When the reaction Rh(Me-amd)(CO)2* → Rh(CO)2* + Me-amd* on Rh(111) precovered with 5.7 NH per nm² (1.57 nm² cell, Me-amd: N,N'-dimethylacetamidinate) is calculated with r2SCAN+rVV10//rev-vdW-DF2 (remark: the same calculation in rev-vdW-DF2 missed its lab check on clean surfaces' barriers; the barrier may be too high, as the path starts above the reactants' lowest state; the slab's lower magnetic state isn't used), the transition-state energy relative to the adsorbed reactant is 0.38 eV and the E_TS relative to the gas-phase reactant is -2.48 eV. We ran rev-vdW-DF2 on the reaction cyclo[CH2CH2CHCHCH2CHCHCH]* → cyclo[CH2CHCHCH2CHCHCHCH]* + H* on Al/Cu-terminated θ-CuAl2(101) (remark: this method missed its lab check) and found that its transition-state energy relative to the adsorbed reactant is 1.14 eV. When H atom transfer from adsorbed CH3C(CH2)NCHCHN to the Al-terminated NiAl(100) surface, leaving CH2C(CH2)NCHCHN* is calculated with RPBE//rev-vdW-DF2, the transition-state energy relative to the adsorbed reactant is 1.10 eV. We ran optB88-vdW//rev-vdW-DF2 on the reaction CF3C(O)CC(CF3)O* → CC(CF3)O* + CF3CO* on Ir(100) (remark: the same calculation in rev-vdW-DF2 missed its lab check) and found that its transition-state energy relative to the adsorbed reactant is 0.95 eV. When the loss of one H atom from adsorbed HCOOH to the Mo(110) surface, leaving HCOO* and H*, at an iodine precoverage of 5.3 atoms per nm² (lateral cell area: 1.12 nm²) is calculated with optB88-vdW//rev-vdW-DF2 (remark: the same calculation in rev-vdW-DF2 missed its lab check on clean surfaces' barriers; the layer rearranges into a higher form than its reference, and a lower one may exist), the transition-state energy relative to the adsorbed reactant is 0.29 eV, the E_TS − E(separately adsorbed products) is 1.46 eV and the ΔE_TS relative to the clean surface (gas-phase reference for both) is 0.51 eV. We ran RPBE//rev-vdW-DF2 on the reaction Ru(C6H6)(tmm)* → Ru(tmm)* + C6H6* on Ru(0001) precovered with 10.1 H per nm² (1.59 nm² cell, tmm: trimethylenemethane) (remark: the search may have missed a lower arrangement of the layer; DFT didn't follow the whole path; the reactant is unbound in this method, so this means little) and found that its transition-state energy relative to the adsorbed reactant is 0.86 eV. We ran optB88-vdW//rev-vdW-DF2 on the reaction Ru(C6H6)(chd)* → Ru(C6H6)* + chd* on Al-terminated RuAl(100) precovered with 4.3 C2H5 per nm² (1.61 nm² cell, chd: 1,3-cyclohexadiene) (remark: the same calculation in rev-vdW-DF2 missed its lab check on clean surfaces' barriers; only an estimate, as no saddle converged) and found that its transition-state energy relative to the adsorbed reactant is 5.18 eV and its E_TS relative to the gas-phase reactant is 4.44 eV.